Simulation summary

* Hf2CdN (space group Cmcm): r²SCAN mass per unit volume 12.26 g/cm³, cohesive energy 5.65 eV per atom, N(E_F) 0.388 per eV per atom
* I1 Pd1 Te1 (space group P4₂/mmc, #131): r2SCAN+rVV10 mass per unit volume 6.79 g/cm³, energy relative to the most stable decomposition products -36 meV/atom, cohesive energy 3.12 eV per atom, N(E_F) 0.31 per eV per atom
* Pb1 Sb2 Te4 (space group R-3m, #166): r2SCAN+rVV10 mass per unit volume 6.87 g/cm³, energy relative to the most stable decomposition products 7 meV/atom, cohesive energy 2.90 eV per atom
* Mg1 Sn1 (space group P4/mmm, #123): r²SCAN mass per unit volume 5.06 g/cm³, energy relative to the most stable decomposition products 116 meV/atom, cohesive energy 2.56 eV per atom, N(E_F) 0.38 per eV per atom
* O3 Rh1 Sc1 (space group Pnma, #62): r²SCAN mass per unit volume 6.27 g/cm³, energy relative to the most stable decomposition products 22 meV/atom, cohesive energy 5.95 eV per atom
* K2 Te3 (space group Pnma, #62): r2SCAN+rVV10 mass per unit volume 4.16 g/cm³, energy relative to the most stable decomposition products -29 meV/atom, cohesive energy 2.73 eV per atom
* Ag1 Al1 Se4 Zn2 (space group I-42m, #121): r²SCAN mass per unit volume 5.10 g/cm³, energy relative to the most stable decomposition products 10 meV/atom, cohesive energy 3.22 eV per atom
* Sr5Ni2Bi (space group I4/mcm): r²SCAN mass per unit volume 4.78 g/cm³, energy relative to the most stable decomposition products 98 meV/atom, cohesive energy 2.85 eV per atom
* Ir1 Tm3 (space group Pnma, #62): r²SCAN mass per unit volume 11.53 g/cm³, N(E_F) 0.727 per eV per atom
* Cu1 Fe1 O3 (space group C2/m, #12): r2SCAN+U mass per unit volume 4.93 g/cm³, energy relative to the most stable decomposition products 171 meV/atom
* B1 N2 Ti4 (space group Cmcm, #63): r²SCAN mass per unit volume 4.98 g/cm³, energy relative to the most stable decomposition products 26 meV/atom, cohesive energy 6.36 eV per atom, N(E_F) 0.35 per eV per atom
* Ag8 Nd1 Zn4 (space group I4/mmm, #139): r²SCAN mass per unit volume 9.27 g/cm³, energy relative to the most stable decomposition products -4 meV/atom, N(E_F) 0.36 per eV per atom
* CsCl-type YAl: r²SCAN mass per unit volume 4.12 g/cm³, cohesive energy 4.29 eV per atom, N(E_F) 0.315 per eV per atom; vs experiment: YAl (Cmcm): density 3.921 g/cm³ (X-ray density)
* stibnite (Sb₂S₃): r2SCAN+rVV10 mass per unit volume 4.57 g/cm³, energy relative to the most stable decomposition products -68 meV/atom, cohesive energy 3.28 eV per atom; vs experiment: density 4610 kg/m³, cohesive energy 3.12 eV per atom (heats of formation)
* In1 Tl2 (space group Cmmm, #65): r²SCAN mass per unit volume 10.03 g/cm³, energy relative to the most stable decomposition products 32 meV/atom, cohesive energy 2.16 eV per atom, N(E_F) 0.44 per eV per atom
* In5 La1 Rh1 (space group P4/mmm, #123): r²SCAN mass per unit volume 8.00 g/cm³, energy relative to the most stable decomposition products -15 meV/atom, cohesive energy 3.63 eV per atom, N(E_F) 0.33 per eV per atom
* Sb2 Sc3 Se1 (space group Immm, #71): r²SCAN mass per unit volume 5.32 g/cm³, energy relative to the most stable decomposition products 20 meV/atom, cohesive energy 4.62 eV per atom, N(E_F) 0.37 per eV per atom
* Au1 Ga12 Y4 (space group Im-3m, #229): r²SCAN mass per unit volume 7.19 g/cm³, energy relative to the most stable decomposition products 10 meV/atom, cohesive energy 3.76 eV per atom, N(E_F) 0.30 per eV per atom
* Nb8 Rh1 Sb4 Si2 (space group I-42m, #121): r²SCAN mass per unit volume 8.48 g/cm³, energy relative to the most stable decomposition products 18 meV/atom, cohesive energy 5.64 eV per atom, N(E_F) 0.52 per eV per atom
* Al5 Se8 (space group F-43m, #216): r²SCAN mass per unit volume 4.47 g/cm³, energy relative to the most stable decomposition products 84 meV/atom, cohesive energy 3.82 eV per atom, N(E_F) 0.61 per eV per atom
* Ag1 Ba1 Te3 Y1 (space group Cmcm, #63): r2SCAN+rVV10 mass per unit volume 6.19 g/cm³, energy relative to the most stable decomposition products -32 meV/atom, cohesive energy 4.37 eV per atom
* Al1 C1 O1 Sc1 (space group P6₃mc, #186): r²SCAN mass per unit volume 3.58 g/cm³, energy relative to the most stable decomposition products -36 meV/atom, cohesive energy 6.45 eV per atom
* beta-NaFeO2-type ZnGeN₂: r²SCAN mass per unit volume 6.07 g/cm³, energy relative to the most stable decomposition products -229 meV/atom, cohesive energy 4.07 eV per atom
* AlTe (space group P-6m2): r²SCAN mass per unit volume 3.93 g/cm³, energy relative to the most stable decomposition products -2 meV/atom, cohesive energy 3.40 eV per atom
* La4 Os1 Si1 (space group C2/c, #15): r²SCAN mass per unit volume 7.23 g/cm³, energy relative to the most stable decomposition products 55 meV/atom, cohesive energy 5.13 eV per atom, N(E_F) 0.74 per eV per atom
* O4 V1 Zn2 (space group P4₁22, #91): r2SCAN+rVV10 mass per unit volume 5.57 g/cm³, energy relative to the most stable decomposition products 17 meV/atom, cohesive energy 4.90 eV per atom; vs experiment: O4 V1 Zn2 (Fd-3m): density 5200 kg/m³
* Cu2 S3 Se1 Sn1 Zn1 (space group Cm, #8): r²SCAN mass per unit volume 4.91 g/cm³, energy relative to the most stable decomposition products 16 meV/atom, cohesive energy 3.52 eV per atom
* Mg3 S2 Se1 (space group P-3m1, #164): r2SCAN+rVV10 mass per unit volume 3.26 g/cm³, energy relative to the most stable decomposition products 12 meV/atom, cohesive energy 3.99 eV per atom
* Al2 S1 Si1 (space group I-42d, #122): r²SCAN mass per unit volume 2.20 g/cm³, energy relative to the most stable decomposition products 78 meV/atom, cohesive energy 4.14 eV per atom
* Cu4 Sc3 Si4 (space group Immm, #71): r2SCAN+rVV10 mass per unit volume 5.12 g/cm³, energy relative to the most stable decomposition products -35 meV/atom, cohesive energy 5.07 eV per atom, N(E_F) 0.20 per eV per atom
* Mn2 O7 Tm2 (space group Fd-3m, #227): r²SCAN mass per unit volume 7.91 g/cm³, energy relative to the most stable decomposition products -63 meV/atom
* S4 Se1 Zn5 (space group I-4m2, #119): r²SCAN mass per unit volume 4.39 g/cm³, energy relative to the most stable decomposition products 6 meV/atom, cohesive energy 3.11 eV per atom